Simulation summary

crystal & symmetry & case & theory & DOS near E_F (about ±0.2 eV) [states/eV per atom] & average Fermi velocity [10⁵ m/s] & spin polarization ratio near the Fermi energy [%] & largest local magnetic moment (spin contribution) [Bohr magnetons] \\
\hline
MnRu & Imma & on the lattice of VRu & optB86b-vdW & 1.107 & 2.925 & 35.67 & 2.943 \\